DFT results

When KBaHg6 (Amm2) is calculated with r2SCAN, the volume is 30.1 Å³/atom.
We ran r2SCAN+rVV10 on TeO₂(100)/MgTe(11-20), coincidence cell 3 and found that its work of separation is 0.759 J/m², its shortest distance across is 1.92 Å and its interface dipole is -1.50 eV.
We ran r2SCAN on HfPtZn₂ (F-43m, cubic) and found that its bulk modulus is 157 GPa.
When Tl deposited on ZnS(110) is calculated with r2SCAN, the interface energy is 0.405 J/m².
We ran r2SCAN+rVV10 with HSE06 band edges on a Cu₃Al(001) contact to RbI(100) (remark: this method failed a lab check: a barrier's change between two metals on one substrate) and found that its electron barrier is 2.25 eV and its hole barrier is 2.35 eV.
We ran r2SCAN+rVV10 with HSE06 band edges on a Cs₂S(001)/Sr₃Ti₂O₇(001) heterostructure and found that its valence offset (film less substrate) is 0.996 eV and its conduction offset (film less substrate) is 0.761 eV.
When Ir(110)/PtGe₂(010) is calculated with r2SCAN+rVV10, the work of separation is 3.60 J/m², the shortest distance across is 2.41 Å and the contact potential is 0.439 eV.
We ran r2SCAN+rVV10 on CsAu(100)/Te(10-10) and found that its work of separation is 0.756 J/m², its shortest distance across is 2.57 Å and its interface dipole is -0.385 eV.
We ran r2SCAN+rVV10 with HSE06 band edges on Nb(110) on HfO2(100) (polar orthorhombic hafnia structure) and found that its electron barrier is 1.73 eV.
When the Ti(0001)–single-layer MoTe₂ interface is calculated with r2SCAN+rVV10 with HSE06 band edges (remark: this method failed a lab check: a barrier's change between two contacts, against spectra), the electron barrier is 0.641 eV and the hole barrier is 0.735 eV.
We ran r2SCAN+rVV10 with HSE06 band edges on a hexagonal CdS(10-10)/CsHgF₃(100) heterostructure and found that its valence offset (film less substrate) is 0.978 eV and its conduction offset (film less substrate) is 0.838 eV.
We ran r2SCAN+rVV10 with HSE06 band edges on an YF₃(010)/cubic CdSe(110) heterostructure and found that its valence offset (film less substrate) is -4.73 eV and its conduction offset (film less substrate) is 4.20 eV.
We ran r2SCAN+rVV10 with HSE06 band edges on a PbBrF(001)/hexagonal MoTe₂(0001) heterostructure and found that its valence offset (film less substrate) is -2.49 eV and its conduction offset (film less substrate) is -0.439 eV.
We ran r2SCAN+rVV10 on PtGe₂(010)/MgO(100) (remark: this method failed a lab check: work of separation) and found that its work of separation is 0.725 J/m².
We ran r2SCAN+rVV10 with HSE06 band edges on a trigonal La₂O₃(0001)/Li₂CN₂(213) heterostructure and found that its valence offset (film less substrate) is -0.798 eV and its conduction offset (film less substrate) is -0.442 eV.
When the 2D heterostructure Ca(OH)₂/Cu₂WS₄ is calculated with r2SCAN+rVV10, the binding energy is 10.7 meV/Å², the spacing is 2.25 Å and the interface dipole is -0.144 eV.
When a W₃Ba/Al₂O₃ stack is calculated with r2SCAN (remark: a learned potential made the glass; this method failed a lab check: effective work function on HfO₂), the effective work function is 3.25 eV.
We ran r2SCAN+rVV10 on a TiAl(101) coating on Al₂O₃(0001) (corundum type) (remark: this method failed a lab check: a work of adhesion's change between two substrates) and found that its work of separation is 1.52 J/m², its work of adhesion (at most twice the metal's surface energy) is 1.52 J/m² and its contact angle is 105 degrees.
When a Pd(001) coating on X1 oxyorthosilicate-type La₂SiO₅(−101) is calculated with r2SCAN+rVV10, the spacing is 1.70 Å.
When the CdS₀.₁₈₇₅Se₀.₈₁₂₅/InAs₀.₅₆₂₅P₀.₁₈₇₅Sb₀.₂₅ heterojunction (substrate: GaSb(110)) is calculated with HSE06 with spin–orbit coupling (remark: this method failed a lab check: barrier for electrons), the electron barrier from the first layer into the second is -0.116 eV.
When Sn(100)/AlB₂(0001), coincidence cell 2 is calculated with r2SCAN+rVV10, the work of separation is 1.31 J/m², the shortest distance across is 2.46 Å and the contact potential is -1.96 eV.
When a hexagonal MoTe₂(0001)/ZnCl₂(010) heterostructure is calculated with r2SCAN+rVV10 with HSE06 band edges, the valence offset (film less substrate) is 3.70 eV and the conduction offset (film less substrate) is -0.655 eV.
When TeO₂(101)/PbClF(001) is calculated with r2SCAN+rVV10, the work of separation is 0.280 J/m², the shortest distance across is 2.32 Å and the interface dipole is -1.07 eV.
We ran r2SCAN+rVV10 with HSE06 band edges on Fm-3m Au(100) on P4/nmm NdOCl(001) (remark: this method failed a lab check: a barrier's change between two metals on one substrate; 4f levels left out) and found that its electron barrier is 2.43 eV and its hole barrier is 3.51 eV.